DFT results

- amorphous InGaZnO4, nearest metal to an H on metal at an O vacancy holding two H (charge +2): LAK ΔSCF on r2SCAN geometries (remark: not checked against measurements; a learned potential made the glass; without the cell's charged background, about 0.2 eV higher per unit of positive charge; some sites aren't minima in HSE06) In 3d core-level shift (CLS) averaged over 4 In sites and referenced to the mean In binding energy in the defect-free film 0.27 eV, lowest In 3d binding energy shift among 4 In sites with respect to the In average in the defect-free film 0.00 eV, ΔBE(In 3d) relative to the In mean in the defect-free film (max of 4 In sites) 0.52 eV